Simulation summary

LDA run on ZrTiMo2C4 (C2/m), (010) surface, 7.7 Å film finished: density of states within about 0.2 eV of the Fermi level = 0.592 states/eV per atom
PBEsol run on MnBiO4 (manganese bismuth oxide) (Cmmm), (010) surface plane, 6.7-Å-thick slab finished: density of states within about 0.2 eV of the Fermi level = 0.420 states/eV per atom, spin polarisation near the Fermi level = 48.62 %, largest spin moment on one atom = 2.295 μB
r2SCAN run on intermetallic Rh4CoAl5 (P4/mmm) finished: density of states within about 0.2 eV of the Fermi level = 0.225 states/eV per atom, spin polarisation near the Fermi level = 17.67 %, largest spin moment on one atom = 0.724 μB
SOGGA run on intermetallic V2Mn3Al (P4/mmm) (remark: doubtful) finished: density of states within about 0.2 eV of the Fermi level = 0.810 states/eV per atom, spin polarisation near the Fermi level = -44.62 %, largest spin moment on one atom = 2.019 μB
HSE06 run on Mo2GaC (molybdenum gallium carbide), (10-10) slab, ≈8-Å-thick layer finished: density of states within about 0.2 eV of the Fermi level = 0.564 states/eV per atom
r2SCAN+SOC run on intermetallic TaMo8 (I4/mmm), (110) surface plane, 6.7-Å-thick slab finished: density of states within about 0.2 eV of the Fermi level = 0.909 states/eV per atom
r2SCAN+SOC run on Ru2O5 (C2/m), (001) surface, 9.7 Å film finished: density of states within about 0.2 eV of the Fermi level = 0.616 states/eV per atom
HISS run on intermetallic La4CoBi2 (I4/mmm), (100) surface plane, 5.0-Å-thick slab finished: density of states within about 0.2 eV of the Fermi level = 0.448 states/eV per atom
HSE06 run on MgLaCu2Al (I-4m2), (100) surface, 4.1 Å film (remark: doubtful) finished: density of states within about 0.2 eV of the Fermi level = 0.742 states/eV per atom
rev-vdW-DF2 run on LaCr2P2 (lanthanum chromium phosphide) (I4/mmm), (101) surface plane, 3.6-Å-thick slab finished: density of states within about 0.2 eV of the Fermi level = 0.907 states/eV per atom, spin polarisation near the Fermi level = 3.00 %, largest spin moment on one atom = 0.181 μB
SG4 run on intermetallic Ta2Nb5Co6 (R-3m), (10-11) surface plane, 12.6-Å-thick slab finished: density of states within about 0.2 eV of the Fermi level = 1.288 states/eV per atom
r2SCAN run on W3B2 (tungsten boride) (P4/mbm) finished: density of states within about 0.2 eV of the Fermi level = 0.382 states/eV per atom
r2SCAN run on CsRu2As2 (cesium ruthenium arsenide) (I4/mmm), (101) surface plane, 3.9-Å-thick slab (remark: doubtful) finished: density of states within about 0.2 eV of the Fermi level = 0.892 states/eV per atom
r2SCAN+rVV10 run on intermetallic CaLa2Ni2 (Cmmm), (110) surface plane, 12.1-Å-thick slab finished: density of states within about 0.2 eV of the Fermi level = 1.014 states/eV per atom
MS0 run on intermetallic Pd2CuAl (I4/mmm), (100) surface plane, 10.0-Å-thick slab finished: density of states within about 0.2 eV of the Fermi level = 0.356 states/eV per atom
HISS run on intermetallic VNi5 (C2/m), (110) surface plane, 9.4-Å-thick slab finished: density of states within about 0.2 eV of the Fermi level = 0.465 states/eV per atom
r2SCAN-L run on Mg4La3 (I4/mmm), (101) surface, 10.3 Å film finished: density of states within about 0.2 eV of the Fermi level = 1.130 states/eV per atom
GAM run on intermetallic PdAgZnIn (F-43m), (110) surface plane, 6.8-Å-thick slab finished: density of states within about 0.2 eV of the Fermi level = 0.440 states/eV per atom
PBEsol run on intermetallic CaLaPt4In2 (P-6m2), (11-20) surface plane, 6.9-Å-thick slab (remark: doubtful) finished: density of states within about 0.2 eV of the Fermi level = 0.347 states/eV per atom
N12 run on Ca2AgGaN (calcium silver gallium nitride) (P21/m) finished: density of states within about 0.2 eV of the Fermi level = 0.335 states/eV per atom
HSE12 run on FeAl6Ge2 (P-62m), (10-10) surface, 17.5 Å film finished: density of states within about 0.2 eV of the Fermi level = 0.170 states/eV per atom
PBEsol run on Y5HfN6 (yttrium hafnium nitride) (C2/m), (010) surface plane, 15.2-Å-thick slab finished: density of states within about 0.2 eV of the Fermi level = 0.219 states/eV per atom
HSEsol+SOC run on Y2PtTe (yttrium platinum telluride), (11-20) slab, thickness: approx. 10 Å, indexing: ordered cell, substitution: Sn for outermost Pt finished: density of states within about 0.2 eV of the Fermi level = 0.423 states/eV per atom
HSE06 run on AuAg2SiSe4 (I-42m), (100) surface plane, 5.8-Å-thick slab finished: density of states within about 0.2 eV of the Fermi level = 0.579 states/eV per atom
r2SCAN+rVV10 run on HfFeGe (hafnium iron germanide) (I4/mmm) finished: density of states within about 0.2 eV of the Fermi level = 0.451 states/eV per atom, spin polarisation near the Fermi level = -3.93 %, largest spin moment on one atom = 2.742 μB
LDA run on Sb3Se4 (C2/m), 2D sheet, 2-layer (remark: doubtful: the cells may differ in a second way, such as a distortion that only some of them made, so their differences needn't come from the stated change) finished: density of states within about 0.2 eV of the Fermi level = 0.241 states/eV per atom
r2SCAN run on Hf4NbC2N3 (I4mm) finished: density of states within about 0.2 eV of the Fermi level = 0.312 states/eV per atom
LDA run on intermetallic TiNbVIr (F-43m), (110) surface plane, 13.1-Å-thick slab finished: density of states within about 0.2 eV of the Fermi level = 0.886 states/eV per atom
PBEsol run on intermetallic Fe2Co3Ni2 (R3m) finished: density of states within about 0.2 eV of the Fermi level = 1.079 states/eV per atom, spin polarisation near the Fermi level = -53.37 %, largest spin moment on one atom = 2.408 μB
HSE03 run on Zr8N2O3 (C2/m), (110) surface plane, 11.0-Å-thick slab finished: density of states within about 0.2 eV of the Fermi level = 0.521 states/eV per atom
r2SCAN+SOC run on intermetallic Rh3In4 (R-3m), (0001) surface plane, 14.5-Å-thick slab finished: density of states within about 0.2 eV of the Fermi level = 0.463 states/eV per atom
MS1 run on intermetallic Y2Pt6Al, (001) slab, thickness: approx. 12 Å, indexing: ordered cell, substitution: Au for outermost Pt (remark: doubtful) finished: density of states within about 0.2 eV of the Fermi level = 0.475 states/eV per atom